Compound  Symmetry  Theory  Result
Ca5MnP4  Cm  r²SCAN  rms displacement of Ca along the a axis at 298 K 0.113 Å; u_rms(Ca) along b at 298 K 0.101 Å; rms displacement of Ca along c at 298 K 0.120 Å; rms displacement of Mn along the a axis at 298 K 0.100 Å; u_rms(Mn) along b at 298 K 0.091 Å; rms displacement of Mn along c at 298 K 0.102 Å
PtSi3P2  P1  r²SCAN  rms displacement of P along the a axis at 298 K 0.066 Å; u_rms(P) along b at 298 K 0.063 Å; rms displacement of P along c at 298 K 0.066 Å
Na2TiF6  P321  r²SCAN  rms displacement of Na along c at 298 K 0.137 Å; rms thermal displacement of Na atoms normal to the c axis at 298 K 0.134 Å; rms displacement of Ti along c at 298 K 0.124 Å; rms thermal displacement of Ti atoms normal to the c axis at 298 K 0.112 Å; rms displacement of F along c at 298 K 0.157 Å; rms thermal displacement of F atoms normal to the c axis at 298 K 0.149 Å
iodic acid  P212121  r2SCAN+rVV10  rms displacement of H along the a axis at 298 K 0.175 Å; u_rms(H) along b at 298 K 0.134 Å; rms displacement of H along c at 298 K 0.191 Å; rms displacement of I along the a axis at 298 K 0.092 Å; u_rms(I) along b at 298 K 0.094 Å; rms displacement of I along c at 298 K 0.086 Å
Bi2MnSnO6  R3  r2SCAN+U  rms displacement of O along c at 298 K 0.094 Å; rms thermal displacement of O atoms normal to the c axis at 298 K 0.097 Å
Ca2MoO5  C2  r²SCAN  rms displacement of Ca along the a axis at 298 K 0.091 Å; u_rms(Ca) along b at 298 K 0.094 Å; rms displacement of Ca along c at 298 K 0.081 Å; rms displacement of Mo along the a axis at 298 K 0.072 Å; u_rms(Mo) along b at 298 K 0.089 Å; rms displacement of Mo along c at 298 K 0.071 Å
BaGeIrO6  P312  r²SCAN  rms displacement of Ba along c at 298 K 0.077 Å; rms thermal displacement of Ba atoms normal to the c axis at 298 K 0.103 Å; rms displacement of Ge along c at 298 K 0.083 Å; rms thermal displacement of Ge atoms normal to the c axis at 298 K 0.066 Å; rms displacement of Ir along c at 298 K 0.079 Å; rms thermal displacement of Ir atoms normal to the c axis at 298 K 0.061 Å
Cu2MgSiSe3S  Cm  r²SCAN  rms displacement of S along the a axis at 298 K 0.095 Å; u_rms(S) along b at 298 K 0.102 Å; rms displacement of S along c at 298 K 0.089 Å
BaTiTeO6  P312  r²SCAN  rms displacement of Ba along c at 298 K 0.079 Å; rms thermal displacement of Ba atoms normal to the c axis at 298 K 0.106 Å; rms displacement of Ti along c at 298 K 0.103 Å; rms thermal displacement of Ti atoms normal to the c axis at 298 K 0.069 Å; rms displacement of Te along c at 298 K 0.080 Å; rms thermal displacement of Te atoms normal to the c axis at 298 K 0.065 Å
MgTaNbO6  P21212  r²SCAN  rms displacement of Mg along the a axis at 298 K 0.071 Å; u_rms(Mg) along b at 298 K 0.075 Å; rms displacement of Mg along c at 298 K 0.077 Å; rms displacement of Ta along the a axis at 298 K 0.055 Å; u_rms(Ta) along b at 298 K 0.058 Å; rms displacement of Ta along c at 298 K 0.058 Å
bismuth selenide  P21/m  r2SCAN+rVV10  rms displacement of Bi along the a axis at 298 K 0.131 Å; u_rms(Bi) along b at 298 K 0.102 Å; rms displacement of Bi along c at 298 K 0.123 Å; rms displacement of Se along the a axis at 298 K 0.117 Å; u_rms(Se) along b at 298 K 0.105 Å; rms displacement of Se along c at 298 K 0.119 Å
ordered MgSe0.75S0.25  R3m  r2SCAN+rVV10  rms displacement of Mg along c at 298 K 0.123 Å; rms thermal displacement of Mg atoms normal to the c axis at 298 K 0.122 Å; rms displacement of Se along c at 298 K 0.116 Å; rms thermal displacement of Se atoms normal to the c axis at 298 K 0.116 Å; rms displacement of S along c at 298 K 0.112 Å; rms thermal displacement of S atoms normal to the c axis at 298 K 0.110 Å
Ag2HgSiTe3Se  Cm  r2SCAN+rVV10  rms displacement of Ag along the a axis at 298 K 0.190 Å; u_rms(Ag) along b at 298 K 0.214 Å; rms displacement of Ag along c at 298 K 0.206 Å; rms displacement of Hg along the a axis at 298 K 0.212 Å; u_rms(Hg) along b at 298 K 0.170 Å; rms displacement of Hg along c at 298 K 0.182 Å
TeS  P1  r2SCAN+rVV10  rms displacement of Te along the a axis at 298 K 0.136 Å; u_rms(Te) along b at 298 K 0.145 Å; rms displacement of Te along c at 298 K 0.114 Å; rms displacement of S along the a axis at 298 K 0.158 Å; u_rms(S) along b at 298 K 0.159 Å; rms displacement of S along c at 298 K 0.116 Å
CaSc2VO6  P1  r2SCAN+U  rms displacement of Ca along the a axis at 298 K 0.079 Å; u_rms(Ca) along b at 298 K 0.080 Å; rms displacement of Ca along c at 298 K 0.088 Å; rms displacement of Sc along the a axis at 298 K 0.067 Å; u_rms(Sc) along b at 298 K 0.068 Å; rms displacement of Sc along c at 298 K 0.069 Å
PtTiO4  I41md  r²SCAN  rms displacement of Pt along c at 298 K 0.044 Å; rms thermal displacement of Pt atoms normal to the c axis at 298 K 0.048 Å; rms displacement of Ti along c at 298 K 0.064 Å; rms thermal displacement of Ti atoms normal to the c axis at 298 K 0.073 Å; rms displacement of O along c at 298 K 0.061 Å; rms thermal displacement of O atoms normal to the c axis at 298 K 0.077 Å
Cu3MnSe2S2  C2  r²SCAN  rms displacement of Cu along the a axis at 298 K 0.140 Å; u_rms(Cu) along b at 298 K 0.138 Å; rms displacement of Cu along c at 298 K 0.138 Å; rms displacement of Mn along the a axis at 298 K 0.124 Å; u_rms(Mn) along b at 298 K 0.126 Å; rms displacement of Mn along c at 298 K 0.124 Å
Ca2W3O8  Cm  r2SCAN+U  rms displacement of O along the a axis at 298 K 0.074 Å; u_rms(O) along b at 298 K 0.073 Å; rms displacement of O along c at 298 K 0.074 Å
bismuth manganese oxynitrate  P312  r2SCAN+U+rVV10  rms displacement of Bi along c at 298 K 0.072 Å; rms thermal displacement of Bi atoms normal to the c axis at 298 K 0.076 Å; rms displacement of Mn along c at 298 K 0.075 Å; rms thermal displacement of Mn atoms normal to the c axis at 298 K 0.059 Å; rms displacement of N along c at 298 K 0.134 Å; rms thermal displacement of N atoms normal to the c axis at 298 K 0.103 Å
BaAgAuGeS4  C2  r2SCAN+rVV10  rms displacement of Ag along the a axis at 298 K 0.200 Å; u_rms(Ag) along b at 298 K 0.152 Å; rms displacement of Ag along c at 298 K 0.144 Å; rms displacement of Ba along the a axis at 298 K 0.118 Å; u_rms(Ba) along b at 298 K 0.109 Å; rms displacement of Ba along c at 298 K 0.136 Å
AgZn2GaSe4  Pm  r²SCAN  rms displacement of Ga along the a axis at 298 K 0.109 Å; u_rms(Ga) along b at 298 K 0.111 Å; rms displacement of Ga along c at 298 K 0.111 Å; rms displacement of Se along the a axis at 298 K 0.107 Å; u_rms(Se) along b at 298 K 0.130 Å; rms displacement of Se along c at 298 K 0.120 Å
Zn2VO4  C2/m  r2SCAN+U  rms displacement of Zn along the a axis at 298 K 0.106 Å; u_rms(Zn) along b at 298 K 0.085 Å; rms displacement of Zn along c at 298 K 0.075 Å; rms displacement of V along the a axis at 298 K 0.074 Å; u_rms(V) along b at 298 K 0.077 Å; rms displacement of V along c at 298 K 0.074 Å
In2AlAsSe3  Cm  r2SCAN+rVV10  rms displacement of In along the a axis at 298 K 0.118 Å; u_rms(In) along b at 298 K 0.116 Å; rms displacement of In along c at 298 K 0.121 Å; rms displacement of Al along the a axis at 298 K 0.112 Å; u_rms(Al) along b at 298 K 0.110 Å; rms displacement of Al along c at 298 K 0.104 Å
Nb3O7F  Cm  r²SCAN  rms displacement of F along the a axis at 298 K 0.068 Å; u_rms(F) along b at 298 K 0.086 Å; rms displacement of F along c at 298 K 0.132 Å
CdSnSbP  Cc  r2SCAN+rVV10  rms displacement of Cd along the a axis at 298 K 0.134 Å; u_rms(Cd) along b at 298 K 0.134 Å; rms displacement of Cd along c at 298 K 0.138 Å; rms displacement of Sn along the a axis at 298 K 0.110 Å; u_rms(Sn) along b at 298 K 0.110 Å; rms displacement of Sn along c at 298 K 0.105 Å
Tl2HgGeTe4  I-42m  r2SCAN+rVV10  rms displacement of Tl along c at 298 K 0.185 Å; rms thermal displacement of Tl atoms normal to the c axis at 298 K 0.213 Å; rms displacement of Hg along c at 298 K 0.116 Å; rms thermal displacement of Hg atoms normal to the c axis at 298 K 0.213 Å; rms displacement of Ge along c at 298 K 0.109 Å; rms thermal displacement of Ge atoms normal to the c axis at 298 K 0.133 Å
Ag2AlBS4  I-4  r²SCAN  rms displacement of Ag along c at 298 K 0.159 Å; rms thermal displacement of Ag atoms normal to the c axis at 298 K 0.147 Å; rms displacement of Al along c at 298 K 0.093 Å; rms thermal displacement of Al atoms normal to the c axis at 298 K 0.093 Å; rms displacement of B along c at 298 K 0.094 Å; rms thermal displacement of B atoms normal to the c axis at 298 K 0.092 Å
CdSnAsP  I212121  r2SCAN+rVV10  rms displacement of As along the a axis at 298 K 0.105 Å; u_rms(As) along b at 298 K 0.106 Å; rms displacement of As along c at 298 K 0.105 Å; rms displacement of P along the a axis at 298 K 0.103 Å; u_rms(P) along b at 298 K 0.101 Å; rms displacement of P along c at 298 K 0.106 Å
NiV3O8  P1  r2SCAN+U  rms displacement of O along the a axis at 298 K 0.085 Å; u_rms(O) along b at 298 K 0.082 Å; rms displacement of O along c at 298 K 0.083 Å
CdIn4P4Se  R3m  r2SCAN+rVV10  rms displacement of Se along c at 298 K 0.105 Å; rms thermal displacement of Se atoms normal to the c axis at 298 K 0.126 Å
Ba2ScGaS5  Cmc21  r2SCAN+rVV10  rms displacement of Ga along the a axis at 298 K 0.090 Å; u_rms(Ga) along b at 298 K 0.099 Å; rms displacement of Ga along c at 298 K 0.104 Å; rms displacement of S along the a axis at 298 K 0.092 Å; u_rms(S) along b at 298 K 0.101 Å; rms displacement of S along c at 298 K 0.101 Å
Ba3SrN2F2  Cm  r²SCAN  rms displacement of Ba along the a axis at 298 K 0.100 Å; u_rms(Ba) along b at 298 K 0.104 Å; rms displacement of Ba along c at 298 K 0.109 Å; rms displacement of Sr along the a axis at 298 K 0.096 Å; u_rms(Sr) along b at 298 K 0.100 Å; rms displacement of Sr along c at 298 K 0.097 Å